Calculated properties

Cs2PdSb2 (Cmcm), (010) surface, 15.1 Å film; LAK; ionization potential 2.36 eV
Pb2CaO2Cl2 (C2/m), sheet, 1 layer; rVV10; ionization potential 6.20 eV